Simulation summary

Formula	Symmetry	Case	Theory	Remark	Largest shift of a host atom [Å]
Co2GaGe2	#164	Ga_i[0] center, 30-site supercell	DFT (r2SCAN)	-	0.279
Rb3NbSe3Te	R3m	neutral Nb interstitial, 32-atom cell	DFT (r2SCAN)	-	1.787
CsHgAlF6	#149	Hg_i[0] center, 27-site supercell	DFT (r2SCAN)	-	3.078
Ta3NbW2C3	P3m1	neutral Ta interstitial, 36-atom cell	DFT (r2SCAN)	-	0.261
Cd6STe5	P3m1	neutral F interstitial, 36-atom cell	DFT (r2SCAN)	-	0.380
VMn2Al5	#139	H_i[0] center, 32-site supercell	DFT (r2SCAN)	doubtful	0.125
Zr3Pt2PdZn3	#157	N_i[0] center, 27-site supercell	DFT (r2SCAN)	-	0.380
Ga7P3As2Sb2	Cm	neutral F interstitial, 42-atom cell	DFT (PBEsol)	-	0.187
ScAgGa	#157	H_i[0] center, 27-site supercell	DFT (r2SCAN)	-	0.260
Mg4HfSnO8	#216	Li_i[0] center, 28-site supercell	DFT (r2SCAN)	-	0.313
InGa3N2As2	#6	V_Ga[0] center (site 1 of 3), 32-site supercell	DFT (r2SCAN)	-	0.532
Pb3SnSSe3	#25	S_i[0] center, 32-site supercell	DFT (r2SCAN)	-	1.214
Y4Ni2InSn4	#2	In_i[0] center, 33-site supercell	DFT (r2SCAN)	-	1.430
Fe4RhPt	#216	O_i[0] center, 24-site supercell	DFT (r2SCAN)	-	0.412
PtNi5Al6	#47	O_i[0] center, 24-site supercell	DFT (r2SCAN)	-	0.345
WCo4NiSi9	#160	Ni_i[0] center, 45-site supercell	DFT (r2SCAN)	-	0.221